WC-type MoN in P-6m2, (11-20) surface, 10.0 Å film by GGA-PBEsol → N(E) within ~0.2 eV of E_F 0.548 states/eV per atom
SiPb in P6_3mc by PBE+D3(BJ) (remark: doubtful) → N(E) within ~0.2 eV of E_F 0.064 states/eV per atom